{"formula": "unsupported (100) slab of rutile TiO2 (space group P42/mnm) containing 6 cation layers", "case": "at +2% biaxial strain, bare", "xc": "HSE06 on r2SCAN+rVV10 geometries", "remark": "not checked against measurements; these methods wrongly put other TiO2 phases below rutile", "energy relative to the bulk rutile (P42/mnm) phase without strain [meV per cation]": 239.6, "energy of the equally strained crystal that it was cut from relative to the bulk rutile (P42/mnm) phase without strain [meV per cation]": 34.4}